{"formula": "pre-reactive complex for the protonolysis reaction In(OH)2F + H2O → In(OH)3 + HF in the gas phase", "case": "spin multiplicity 1", "xc": "ωB97M-V//ωB97X-D3(BJ)", "remark": "not checked against measurements", "298 K enthalpy referenced to the isolated reactants [kJ mol⁻¹]": -76.8}
{"formula": "product complex of the gas-phase ligand exchange Ni(Me-amd)2 + SiH2Cl2 → Ni(Me-amd)Cl + SiH2ClN(C(CH3)(NCH3))(CH3)", "case": "singlet; Me-amd: N,N'-dimethylacetamidinate", "xc": "PBE0-D3(BJ)//ωB97X-D3(BJ)", "remark": "not checked against measurements; spin-contaminated", "298 K enthalpy referenced to the isolated reactants [kJ mol⁻¹]": -99.4}